Computed values

Q: What does DFT-r2SCAN give for Heusler Pd2HfSn (Fm-3m)?
A: The Sn 5p orbital occupancy per atom is 3.0 and the occupied Sn 5p band center relative to the Fermi level is -3.77 eV.

Q: What does DFT-r2SCAN give for MgMo4Ir5 (P4/mmm, tetragonal)?
A: The ⟨q_Bader⟩(Mg) is 1.59 e, the ⟨q_Bader⟩(Mo) is 0.90 e and the ⟨q_Bader⟩(Ir) is -1.04 e.

Task: estimate the DFT-r2SCAN result for Cu2GeSe3 (P31m, trigonal).
Answer: Cu-3d N(EF) per eV per Cu atom 0.28, Ge-4s N(EF) per eV per Ge atom 0.34, Ge-4p N(EF) per eV per Ge atom 0.18 and Se-4p N(EF) per eV per Se atom 0.47

Q: What does DFT-r2SCAN give for NaLi3Zn4F12 (Im-3)?
A: The energy above the convex hull is 34 meV atom⁻¹, the E_coh per atom is 3.89 eV per atom and the density ρ is 4.11 g/cm^3.

Q: What does r2SCAN+rVV10 give for C4H3FN2O2 (P2_1/c, monoclinic)?
A: The ⟨q_Bader⟩(C) is 1.14 e, the ⟨q_Bader⟩(H) is 0.42 e, the ⟨q_Bader⟩(O) is -1.24 e, the ⟨q_Bader⟩(N) is -1.34 e and the ⟨q_Bader⟩(F) is -0.68 e.

Task: estimate the DFT-r2SCAN result for CaZn6Ga2 (P4/mmm, tetragonal).
Answer: 450 nm reflectance 69 %, 550 nm reflectance 64 %, 633 nm reflectance 65 % and 650 nm reflectance 65 %

Task: estimate the r2SCAN+rVV10 result for Ba5Fe4S11 (Pmn2_1, orthorhombic).
Answer: ratio of bulk modulus to shear modulus 2.62, longitudinal wave velocity 3.92 km s⁻¹, transverse sound velocity 1.97 km s⁻¹, average speed of sound 2.21 km s⁻¹, Debye characteristic temperature 223 K and minimum lattice thermal conductivity κ_min 0.50 W m⁻¹ K⁻¹

Q: What does r2SCAN+U+rVV10 give for K2Tl2CrCl6 (C2/m, monoclinic)?
A: The avg. Bader vol. (K) is 20.8 Å^3, the avg. Bader vol. (Tl) is 33.2 Å^3, the avg. Bader vol. (Cr) is 12.2 Å^3 and the avg. Bader vol. (Cl) is 32.8 Å^3.

Task: estimate the DFT-r2SCAN result for Ti2Nb (Pmmn, orthorhombic).
Answer: Drude plasma frequency 2.76 eV, root-mean-square Fermi velocity 2.45 ×10⁵ m/s, ρλ 17.5 ×10⁻¹⁶ Ω m², minimum plasma frequency 2.61 eV, maximum plasma frequency 2.89 eV and product of resistivity and electron mean free path along the most favourable axis 16.3 ×10⁻¹⁶ Ω m²

Task: estimate the DFT-r2SCAN result for Hf2Zn (I4/mmm, tetragonal).
Answer: interband ε2 at 0.5 eV 19, interband ε2 at 0.75 eV 19, interband ε2 at 1 eV 23, interband ε2 at 1.25 eV 23, interband ε2 at 1.5 eV 16 and interband ε2 at 2 eV 21

Task: estimate the DFT-HSE06 result for Na2Sc2ZrSe6 (C2/m, monoclinic).
Answer: calculated bandgap energy 1.74 eV

Task: estimate the r2SCAN+U+rVV10 result for CsNiRuBr6 (P312, trigonal).
Answer: effective mass of electrons 21.00 m_0